Simulation summary

Q: What does PET-OMat-S (machine-learned potential) give for HfZr$_2$CN$_2$ (P$\bar{3}$m1)?
A: The elastic stiffness c44 is 159.8 GPa, the Poisson's ratio ν$_H$ in the Hill approximation is 0.233, the longitudinal sound velocity v$_l$ (polycrystalline) is 6.886 km/s, the S-wave velocity of the polycrystalline material is 4.060 km/s and the Debye characteristic temperature from elastic data is 579.8 K.

Task: estimate the EAM (force field) result for Ta$_2$Ag (P$\bar{3}$m1) (remark: doubtful: it relaxed to a cell whose proportions differ from the given one's by over 8%).
Answer: elastic stiffness c44 37.63 GPa, Poisson's ratio ν$_H$ in the Hill approximation 0.361, longitudinal sound velocity v$_l$ (polycrystalline) 4.005 km/s, S-wave velocity of the polycrystalline material 1.865 km/s and Debye characteristic temperature from elastic data 237.6 K

Task: estimate the DFT (PBEsol) result for RhCuAl$_2$ (Fm$\bar{3}$m).
Answer: elastic stiffness c44 104.8 GPa and Poisson's ratio ν$_H$ in the Hill approximation 0.353

Task: estimate the DFT (LDA) result for half-Heusler TaFeSb.
Answer: elastic stiffness c44 85.79 GPa, Poisson's ratio ν$_H$ in the Hill approximation 0.288, longitudinal sound velocity v$_l$ (polycrystalline) 5.315 km/s, S-wave velocity of the polycrystalline material 2.902 km/s and Debye characteristic temperature from elastic data 378.2 K

Task: estimate the PET-OMAD-S (machine-learned potential) result for BaAlGeH (P3m1).
Answer: elastic stiffness c44 39.52 GPa, Poisson's ratio ν$_H$ in the Hill approximation 0.198, longitudinal sound velocity v$_l$ (polycrystalline) 4.446 km/s, S-wave velocity of the polycrystalline material 2.728 km/s and Debye characteristic temperature from elastic data 326.2 K

Task: estimate the MACE-MPA-0 (machine-learned potential) result for HfZrV2N4 (P4/mmm).
Answer: elastic stiffness c44 82.18 GPa, Poisson's ratio ν$_H$ in the Hill approximation 0.309, longitudinal sound velocity v$_l$ (polycrystalline) 6.664 km/s, S-wave velocity of the polycrystalline material 3.502 km/s and Debye characteristic temperature from elastic data 530.4 K

Task: estimate the PET-OMAD-S (machine-learned potential) result for 3R-CaGe$_2$.
Answer: elastic stiffness c44 40.80 GPa, Poisson's ratio ν$_H$ in the Hill approximation 0.203, longitudinal sound velocity v$_l$ (polycrystalline) 4.867 km/s, S-wave velocity of the polycrystalline material 2.971 km/s and Debye characteristic temperature from elastic data 341.7 K

Task: estimate the PET-OMAD-S (machine-learned potential) result for wurtzite CdS.
Answer: elastic stiffness c44 14.49 GPa, Poisson's ratio ν$_H$ in the Hill approximation 0.374, longitudinal sound velocity v$_l$ (polycrystalline) 4.121 km/s, S-wave velocity of the polycrystalline material 1.851 km/s and Debye characteristic temperature from elastic data 213.2 K
When it is measured, the C44 is 14.9 GPa, the Poisson's ratio is 0.38 (hexagonal, 293 K, polycrystal average from single-crystal data), the longitudinal speed of sound is 4.24 km/s (wurtzite), the transverse speed of sound is 1.8 km/s (300 K) and the Debye temperature is 215 K (wurtzite, calorimetric, low-temperature limit).